Simulation summary

PBEsol + spin-orbit coupling predicts that Hf1 Te4 (No. 124) has a phonon energy below which half of the resistivity at 77 K lies of 9.6 meV. DFT-r2SCAN gives B11 ZrAg (P4/nmm) a phonon energy below which half of the resistivity at 77 K lies of 12 meV. DFT-r2SCAN predicts that Al1 Ni4 Y1 (No. 65) has a phonon energy below which half of the resistivity at 77 K lies of 16 meV. DFT-r2SCAN gives Sc3PtZn2 (P-3m1) a phonon energy below which half of the resistivity at 77 K lies of 7.0 meV. DFT-r2SCAN predicts that LaRhSn (P-62m) has a phonon energy below which half of the resistivity at 77 K lies of 11 meV. PBEsol + spin-orbit coupling predicts that Mn2 Pt1 Ti3 (No. 123) has a phonon energy below which half of the resistivity at 77 K lies of 12 meV. DFT-r2SCAN gives Mo1 Ta4 W1 (No. 123) a phonon energy below which half of the resistivity at 77 K lies of 15 meV. DFT-r2SCAN gives Ag3 Al1 Y4 (No. 123) a phonon energy below which half of the resistivity at 77 K lies of 7.0 meV. PBEsol + spin-orbit coupling predicts that Ga2 Li1 Pt1 (No. 225) has a phonon energy below which half of the resistivity at 77 K lies of 8.1 meV. DFT-r2SCAN gives SrAg (Pnma) a phonon energy below which half of the resistivity at 77 K lies of 8.8 meV. PBEsol + spin-orbit coupling gives Ta8W (I4/mmm) a phonon energy below which half of the resistivity at 77 K lies of 13 meV. PBEsol + spin-orbit coupling gives Mo1 N1 Ta1 (No. 129) a phonon energy below which half of the resistivity at 77 K lies of 15 meV. PBEsol + spin-orbit coupling gives Co1 Hf2 V3 (No. 166) a phonon energy below which half of the resistivity at 77 K lies of 15 meV. DFT-r2SCAN gives Ge2 Ni3 Sr1 (No. 194) a phonon energy below which half of the resistivity at 77 K lies of 11 meV. DFT-r2SCAN gives Nb10Si6C (P-31m) a phonon energy below which half of the resistivity at 77 K lies of 19 meV. DFT-r2SCAN predicts that Ca2 Ge1 Pd3 (No. 166) has a phonon energy below which half of the resistivity at 77 K lies of 13 meV. DFT-r2SCAN predicts that cubic Laves phase LaMg₂ has a phonon energy below which half of the resistivity at 77 K lies of 7.2 meV. DFT-r2SCAN gives Al1 Nd1 Pt1 (No. 62) a phonon energy below which half of the resistivity at 77 K lies of 9.2 meV. DFT-r2SCAN predicts that N1 W1 (No. 8) has a phonon energy below which half of the resistivity at 77 K lies of 14 meV. DFT-r2SCAN gives half-Heusler MgAuSn (No. 216) a phonon energy below which half of the resistivity at 77 K lies of 11 meV. DFT-r2SCAN gives As2 La1 Ru2 (No. 139) a phonon energy below which half of the resistivity at 77 K lies of 4.1 meV. DFT-r2SCAN gives Ca2 Ir1 Pd1 Zn1 (No. 44) a phonon energy below which half of the resistivity at 77 K lies of 11 meV. PBEsol + spin-orbit coupling gives B2 TiOs a phonon energy below which half of the resistivity at 77 K lies of 20 meV. PBEsol + spin-orbit coupling gives Hf4C3N (Pm-3m) a phonon energy below which half of the resistivity at 77 K lies of 17 meV.